Computed values

| Compound | Case | Method | Remark | Result |
|---|---|---|---|---|
| dissociation of adsorbed SiH3CH3 into adsorbed SiH2CH3 and adsorbed H on Ni-terminated δ-Ni2Si(100), axes ordered b < a < c, at a CH3 precoverage of 7.6 nm⁻² | supercell area of 1.05 nm² | rev-vdW-DF2 | the layer rearranges into a higher form than its reference, and a lower one may exist; the search may have missed a lower arrangement of the layer; getting through the layer probably has a higher barrier | Si-H distance in the transition state (breaking bond) 2.61 Å; magnitude of the transition state's imaginary frequency (rigid slab) 271 cm-1; net Bader charge on the adsorbate in the transition state -0.10 e; zero-point correction to the forward barrier -0.03 eV |
| the reaction SiH3N(CH3)2* → SiH2N(CH3)2* + H* on Si-terminated tetragonal WSi2(112) precovered with 18.5 W per nm² | 1.24 nm² cell | rev-vdW-DF2 | the saddle has no imaginary mode on a rigid slab; the layer is metastable | Si-H distance in the transition state (breaking bond) 2.71 Å; net Bader charge on the adsorbate in the transition state -0.90 e; zero-point correction to the forward barrier -0.04 eV |
| SiH3Cl* → SiH2Cl* + H* step on IrSi(011) with Si termination, axes b < a < c, and 5.1 F per nm² preadsorbed | supercell area of 1.57 nm² | rev-vdW-DF2 | - | Si-H distance in the transition state (breaking bond) 1.65 Å; magnitude of the transition state's imaginary frequency (rigid slab) 18 cm-1; net Bader charge on the adsorbate in the transition state 0.21 e; zero-point correction to the forward barrier 0.02 eV |
| surface reaction SiH4(ads) → SiH3(ads) + H(ads) on Co/Si-terminated CoSi(100) initially covered with PF3 at 4.3 per nm² | supercell area of 1.17 nm² | rev-vdW-DF2 | - | Si-H distance in the transition state (breaking bond) 2.23 Å; magnitude of the transition state's imaginary frequency (rigid slab) 378 cm-1; net Bader charge on the adsorbate in the transition state 0.03 e; zero-point correction to the forward barrier -0.06 eV |
| the reaction cyclo[C(CH3)(SiH2)CHCHCHCH]* → cyclo[C(CH3)(SiH)CHCHCHCH]* + H* on Si-terminated ZrSi2(021) (axes c < a < b) | - | rev-vdW-DF2 | the barrier may be too low, as DFT didn't follow the whole path | Si-H distance in the transition state (breaking bond) 1.82 Å; magnitude of the transition state's imaginary frequency (rigid slab) 358 cm-1; net Bader charge on the adsorbate in the transition state -0.49 e; zero-point correction to the forward barrier -0.05 eV |
| H-loss step SiH2Br2* → SiHBr2* + H* on the ScSi(010) slab (Sc/Si-terminated, bulk cell edges c < a < b) | - | rev-vdW-DF2 | it probably has a faster way to split; further bonds break past the saddle | Si-H distance in the transition state (breaking bond) 2.31 Å; magnitude of the transition state's imaginary frequency (rigid slab) 644 cm-1; net Bader charge on the adsorbate in the transition state -1.86 e; zero-point correction to the forward barrier -0.09 eV |
| SiH3N(CH3)2(ads) → SiH2N(CH3)2(ads) + H(ads) on TaSi2(10-12) (Si termination, Cl precoverage 7.9 nm⁻²) | supercell area of 1.53 nm² | rev-vdW-DF2 | the layer has a lower arrangement that the search missed; the surface itself rearranges; the layer rearranges into a higher form than its reference, and a lower one may exist; may include a further rebuilding of the surface | Si-H distance in the transition state (breaking bond) 2.29 Å; magnitude of the transition state's imaginary frequency (rigid slab) 349 cm-1; net Bader charge on the adsorbate in the transition state -0.70 e; zero-point correction to the forward barrier -0.06 eV |
| SiH2Cl2* → SiHCl2* + H* on Si-terminated CoSi2(111) with 4.0 Cp nm⁻² preadsorbed | supercell area of 1.49 nm² | rev-vdW-DF2 | the layer has a lower arrangement that the search missed; the layer rearranges into a higher form than its reference, and a lower one may exist | Si-H distance in the transition state (breaking bond) 1.58 Å; magnitude of the transition state's imaginary frequency (rigid slab) 42 cm-1; net Bader charge on the adsorbate in the transition state -0.09 e; zero-point correction to the forward barrier -0.02 eV |